{"compound": "(10-10) trigonal AuCuSn2 surface", "space_group": "#164", "system": "11.2 Å thick layer", "method": "rev-vdW-DF2", "work function [eV]": 4.46}
{"compound": "(11-20) rhombohedral CoPd surface", "space_group": "#166", "system": "6.7 Å thick layer", "method": "PBE", "work function [eV]": 4.48}
{"compound": "(101) CuAl2-type FeZr2 surface", "system": "6.3 Å thick layer", "method": "PBEsol", "work function [eV]": 3.85}
{"compound": "platinum", "system": "(111) thin film, film thickness ~9 Å", "method": "WC", "work function [eV]": 5.83}
{"compound": "(111) AuCu3-type In3Sc surface", "space_group": "#221", "system": "5.1 Å thick layer", "method": "PBEsol", "work function [eV]": 3.84}
{"compound": "rhombohedral ClMnPZn", "space_group": "#160", "system": "2D sheet, 2-layer stack", "method": "PBE+D3(BJ)", "remark": "not the ground state; doubtful", "work function [eV]": 4.61}
{"compound": "NiFe", "space_group": "R-3m", "system": "(11-20) surface, 7.4 Å film", "method": "PBEsol", "work function [eV]": 4.33}
{"compound": "Au", "space_group": "Fm-3m", "system": "(111) surface, 14.4 Å film", "measured": "work function = 5.3 eV (single crystal, (111) face)", "method": "PBE", "work function [eV]": 5.19}
{"compound": "(100) orthorhombic MoTi surface", "space_group": "#65", "system": "7.9 Å thick layer", "method": "PBE", "work function [eV]": 3.63}
{"compound": "YCu", "space_group": "Pm-3m", "system": "(110) surface, 7.3 Å film", "method": "PBE", "work function [eV]": 3.21}
{"compound": "Nb2Cr2CN", "space_group": "P4mm", "system": "(110) surface, 6.4 Å film", "method": "PBEsol", "work function [eV]": 4.12}
{"compound": "(10-10) hexagonal AlNiZr surface", "space_group": "#189", "system": "11.8 Å thick layer", "method": "PBEsol", "work function [eV]": 3.75}
{"compound": "MgCdZn2O4", "space_group": "Amm2", "system": "(010) surface, 8.0 Å film", "method": "PBE+D4", "work function [eV]": 4.99}
{"compound": "W", "space_group": "Im-3m", "system": "(110) surface, 11.3 Å film", "measured": "work function = 5.25 eV (bcc, single crystal, (110) face, field emission retarding potential)", "method": "LDA", "work function [eV]": 5.03}
{"compound": "Ge5Si3C2", "space_group": "R3m", "system": "(11-20) surface, 7.2 Å film", "method": "PBEsol", "work function [eV]": 4.71}
{"compound": "WSnTe4", "space_group": "Imma", "system": "(110) surface, 11.1 Å film", "method": "PBEsol", "remark": "doubtful: the cells may differ in a second way, such as a distortion that only some of them made, so their differences needn't come from the stated change", "work function [eV]": 4.59}
{"compound": "(10-10) trigonal AuPdSn2 surface", "space_group": "#164", "system": "14.7 Å thick layer", "method": "PBE", "work function [eV]": 4.25}
{"compound": "(010) orthorhombic PdSSe surface", "space_group": "#29", "system": "17.1 Å thick layer", "method": "PBEsol", "work function [eV]": 5.06}
{"compound": "Fe3Re", "system": "(0001) thin film, approximately 10 Å in thickness, {0001}-oriented in the parent hexagonal frame, iridium in place of the outermost iron", "method": "PBEsol", "remark": "doubtful", "work function [eV]": 5.44}
{"compound": "(100) orthorhombic Ga2LaNi surface", "space_group": "#65", "system": "10.7 Å thick layer", "method": "LDA", "work function [eV]": 4.00}
{"compound": "(10-10) hexagonal silicon carbide surface", "space_group": "#194", "system": "9.9 Å thick layer", "measured": "SiC (phase not stated): work function = 3.5 eV (effective Richardson value, thermionic emission)", "method": "LDA", "work function [eV]": 6.17}
{"compound": "AsBrTa", "system": "Ge replacing As in a sheet, x_Ge = 14.3%", "method": "PBEsol", "remark": "doubtful", "work function [eV]": 3.81}
{"compound": "(010) orthorhombic Cu5Ni surface", "space_group": "#65", "system": "21.2 Å thick layer", "method": "optB88-vdW", "work function [eV]": 4.77}
{"compound": "Nb2Mo3", "space_group": "C2/m", "system": "(100) surface, 6.5 Å film", "method": "r2SCAN+rVV10", "work function [eV]": 4.11}
{"compound": "(100) orthorhombic ordered W0.5Mo0.5 surface", "space_group": "#65", "system": "4.7 Å thick layer", "method": "PBE", "work function [eV]": 4.12}
{"compound": "MgMnGe", "space_group": "P4/nmm", "system": "(001) surface, 19.3 Å film", "method": "PBE", "work function [eV]": 3.03}
{"compound": "TaMoS4", "system": "sheet", "method": "PBEsol", "work function [eV]": 6.01}
{"compound": "monoclinic NbPdS6Ta", "space_group": "#8", "system": "2D sheet, 1-layer-thick film", "method": "optB88-vdW", "work function [eV]": 5.73}
{"compound": "(100) orthorhombic CHf2Si surface", "space_group": "#31", "system": "4.8 Å thick layer", "method": "PBEsol", "work function [eV]": 3.63}
{"compound": "(100) monoclinic As4Na4PdPt surface", "space_group": "#12", "system": "20.4 Å thick layer", "method": "PW91", "work function [eV]": 2.15}
{"compound": "Na3Sn", "space_group": "I4/mmm", "system": "(100) surface, 4.8 Å film", "method": "r2SCAN+SOC", "work function [eV]": 2.56}
{"compound": "HfZr2N3", "space_group": "P-3m1", "system": "(10-10) surface, 5.6 Å film", "method": "PBE", "work function [eV]": 3.79}